When sodium hexachlorotitanate(IV) (space group #148) is calculated with r²SCAN+rVV10, the layer strain when freed is 0.2 %, the layer spacing in the crystal is 5.56 Å and the shortest contact between layers is 3.62 Å. When Zr$_{3}$Se$_{2}$ (space group #139) is calculated with r²SCAN+rVV10, the layer strain when freed is -0.5 %, the layer spacing in the crystal is 8.23 Å and the shortest contact between layers is 3.54 Å. We ran r²SCAN+rVV10 on TiBi (space group #129) and found that its layer strain when freed is 0.0 %, its layer spacing in the crystal is 7.80 Å and its shortest contact between layers is 4.12 Å. We ran r²SCAN+U+rVV10 on Ca$_{3}$VCl$_{8}$ (space group #166) and found that its layer strain when freed is -0.5 %, its layer spacing in the crystal is 5.73 Å and its shortest contact between layers is 3.62 Å.